Calculated properties

The recoil ejection of Si from the surface of rearranged form of bare β-Si3N4(0001) (kick along the outward normal to the Si atom, which has 4 Si-N bonds to the surface and lies 0.61 Å below the highest atom, 1.50 nm² cell at 0 K) was studied in r2SCAN molecular dynamics (remark: not checked against measurements; a weaker kick sends it skimming sideways, and might free it in the end), where its threshold recoil energy equals 19.3 eV and its ratio of the threshold recoil energy to the frozen-atom removal energy equals 1.33.
Within r2SCAN molecular dynamics, the recoil ejection of Br from the surface of initially clean asymmetric-dimer Si(100)-p(2×2) with Br added to a coverage of 8.5 × 10¹⁴ atoms/cm² (bromine at the very top of the slab, attached through 1 Br–Si bond, recoiling perpendicularly outward, 0 K, 1.18 nm² cell) (remark: this method missed its lab check on differences between elements' cohesive energies) is found to have a threshold recoil energy (at which the Br leaves as Br3Si) of 3.58 eV.
The recoil ejection of In from the surface of bare bixbyite In2O3(111) (PKA: In with 5 In–O bonds to the surface, depth from topmost atom: 0.87 Å, direction: outward normal, cell: 1.78 nm², temperature: 0 K) was studied in r2SCAN molecular dynamics (remark: not checked against measurements; it probably comes clear as an ion, and the cost of making it neutral is counted), where its threshold recoil energy equals 15.3 eV and its ratio of the threshold recoil energy to the frozen-atom removal energy equals 1.28.
The recoil ejection of MoS from the surface of (110) surface of molybdenum, initially bare, with 4.8 sulfur atoms added per square nanometer (MoS kicked as a unit along the outward surface normal, shared ligands included, bound by 10 Mo-Mo, 1 Mo-S and 2 S-Mo bonds, Mo 1.74 Å below the topmost atom, 0.84 nm² supercell, T = 0 K) was studied in r2SCAN molecular dynamics (remark: this method missed its lab check on differences between elements' cohesive energies; it probably has to squeeze past another atom; the threshold for a recoil of one of its atoms alone could be quite different), where its threshold recoil energy equals 10.9 eV and its ratio of the threshold recoil energy to the frozen-atom removal energy equals 1.07.
Within r2SCAN molecular dynamics, the recoil ejection of AlF from the surface of initially bare α-Al2O3(0001), then modified (O replaced by 2 F: 5.1 per nm²) (kick along the outward normal to the group AlF as a whole with ligands that it shared with its neighbours, which has 2 Al-O, 2 Al-F and 1 F-Al bonds to the surface and whose Al lies 1.70 Å below the highest atom, 1.37 nm² cell at 0 K) (remark: not checked against measurements; it passes close to another atom; a weaker kick sends it skimming sideways, and might free it in the end; the threshold for a recoil of one of its atoms alone could be quite different) is found to have a threshold recoil energy (at which the Al leaves as AlF2) of 15.5 eV.
Within r2SCAN molecular dynamics, the recoil ejection of SiCl from the surface of Si0.5Ge0.5(100)-(2×1), with one H on each dimer atom, then modified (H replaced by Cl: 0.8 per nm²) (kick along the outward normal to the group SiCl as a whole, which has 3 Si-Ge bonds to the surface and whose Si lies 1.94 Å below the highest atom, 1.22 nm² cell at 0 K) (remark: not checked against measurements; the threshold for a recoil of one of its atoms alone could be quite different) is found to have a threshold recoil energy of 7.84 eV and a ratio of the threshold recoil energy to the frozen-atom removal energy of 1.34.
The recoil ejection of HfCl2 from the surface of a-HfO2 carrying 6.7 OH nm⁻², 3.3 nm⁻² of which were then replaced by Cl (whole-group outward normal kick of HfCl2 (shared ligands counted), surface bonds 5 Hf-O + 2 Cl-Hf, Hf depth 3.39 Å below the highest atom, 1.19 nm² cell at 0 K) was studied in r2SCAN molecular dynamics (remark: not checked against measurements; may be off, as the trajectory didn't conserve energy well; it passes close to another atom; a learned potential made the glass; the threshold for a recoil of one of its atoms alone could be quite different), where its threshold recoil energy (at which the Hf leaves as HfCl2(OH)2) equals 18.7 eV.
The recoil ejection of I from the surface of (111) surface of copper, initially bare, with 6.1 iodine atoms added per square nanometer (topmost I, bonded to 3 Cu atoms of the slab, initial velocity along the outward normal, 0.66 nm² supercell, T = 0 K) was studied in r2SCAN molecular dynamics (remark: this method missed its lab check on differences between elements' cohesive energies; may be off, as the trajectory didn't conserve energy well), where its threshold recoil energy equals 3.05 eV and its ratio of the threshold recoil energy to the frozen-atom removal energy equals 1.07.